Ti2CBi [Pmmn]; r2SCAN+rVV10; ħω_p: 3.29 eV; root-mean-square Fermi velocity: 4.57 ×10⁵ m/s; ρ_0λ product: 22.2 ×10⁻¹⁶ Ω m²; minimum plasma frequency: 1.46 eV; largest intraband plasma frequency: 5.02 eV; product of bulk resistivity and mean free path (ρ_0λ) along the optimal axis: 10.4 ×10⁻¹⁶ Ω m²